DFT results

r²SCAN gives a neutral Hf-on-Ti antisite defect (next to 2 N and 4 O) in Hf3Ti3N4O6 in Amm2, #38 (48-atom cell, from the pure elements) (remark: doubtful) a formation energy of -1.00 eV.
PET-OMAD-S (machine-learned potential) predicts that Al4As2PSb in Pm, #6 has a formation enthalpy of -0.36 eV/atom.
HSE06@PBE predicts that a neutral O vacancy (next to 3 Al) in Al2InGaO6 in P-3m1 (30-atom cell) has a calculated width of the largest electronic gap close to EF of 2.069 eV and a calculated energy gap between occupied and unoccupied states of 2.069 eV.
GGA-PBEsol predicts that Sn2SiGeO8 in Immm has a harmonic mean of the directional hole effective masses of 1.342 mₑ, a Voigt–Reuss–Hill shear modulus of 115.0 GPa, an E_Hill of 294.8 GPa, a maximum phonon frequency at Γ (simulation cell) of 800.4 cm^-1, an excess enthalpy over a mechanical mixture of Cmmm SnSiO4 and Cmmm SnGeO4 of 2.640 meV/atom and a Poisson's ratio from the Hill-averaged bulk and shear moduli of 0.281.
MACE-MPA-0 (machine-learned potential) predicts that a 2H-silicon carbide(11-20) slab (6.2 Å film, hydrogen-capped) has an E_surf with the bulk solid and H2 molecules as reference states of -0.384 J/m^2.
GGA-PBEsol gives an ultrathin sheet of Nb2PdS6 a calculated energy band gap of 0.00 eV.
GGA-PBE gives WMo2 in I4/mmm, #139 a calculated energy band gap of 0.00 eV.
LDA predicts that Ti6C5N in C2/m has a N(E) within ~0.4 eV of EF of 0.197 states/eV per atom.
GGA-PBE predicts that a neutral Ti vacancy defect in rhombohedral barium titanate in R3m, #160 (35-atom cell) has a calculated width of the largest electronic gap close to EF of 2.440 eV and a calculated energy gap between occupied and unoccupied states of 0.000 eV. As measured, undoped BaTiO3 (tetragonal perovskite) has a band gap of 3.2 eV (approximate value).
PET-OMat-S (machine-learned potential) predicts that a neutral Cu vacancy in Cu3Sn in P63/mmc (24-atom cell, Cu-rich) has a formation energy of 0.28 eV.
GGA-PBE gives Sn3Ge2Si4C3 in Cm, #8 a mean shortest distance from Ge to any other atom of 2.064 Å and a mean shortest distance from Sn to any other atom of 2.337 Å.
LDA predicts that a NaCl-type rubidium bromide(110) slab (7.4 Å film) (remark: doubtful: it includes the strain energy of another functional's geometry) has a surface energy per unit area of 0.27 J/m^2.